[DFT (PBEsol)] LiTiNO (space group Pmmn) (remark: doubtful): conduction-band effective mass = 0.82 mₑ